DFT results

Crystal & Symmetry & System & Method & Remark & Result \\
\hline
copper & Fm-3m & cleavage through a sheet of interstitial H in the (100) plane, 3.92 H atoms/nm² (1 per 4 primitive surface cells), charge-neutral supercell, cleaved between atomic layers 1.79 Å apart & RPBE on rescaled r2SCAN geometries & - & change in relaxed ideal work of fracture per H atom (energy at the new surface minus that in the bulk, negative if embrittling) -0.55 eV; relative change in relaxed W_sep vs. the pure crystal -13.1 % \\
interstitially incorporated H close to where an amorphous SiO2 film meets a single layer of MoS2 & - & 0.4 Å into the monolayer MoS2 from interface 2, bonded to 1 O at charge +1, bonded to 1 S at charge -1, Fermi level at the VBM of monolayer MoS2, against H2 molecules & r2SCAN+rVV10 & one site in one model; not checked against measurements & E^f (q = 0) 1.53 eV; E^f (q = -1) 3.09 eV \\